Simulation summary

α-cristobalite SiO2(101) with 4.9 single silanols per nm², band of the bend of CH bonded to two C and Ru (mixed with the C-C stretch of CH bonded to two C and Ru; the highest in wavenumber of 5 such; 2 modes per cell) at the reacting site before the step O-Ru(C5H5)* + HCOOH → O-Ru(O2CH)* + CpH (earlier: RuCp2 binds at O-H and loses Cp as CpH), 1.6 nm² cell | DFT-PBEsol (remark: such values missed their lab check in r2SCAN+rVV10) | intensity-weighted average harmonic wavenumber 1378 cm⁻¹